Computed values

Task: estimate the rev-vdW-DF2 result for HfCpCl adsorbed on Hf/N-terminated HfN(100).
Answer: Hf–Cl bond distance in the adsorbate 2.47 Å